Computed values

When RuSe2 (space group Pa-3) (at 1.5 GPa) is calculated with PET-OMAD-S (machine-learned potential) (remark: without LO-TO splitting), the highest zone-center phonon frequency is 277 cm-1.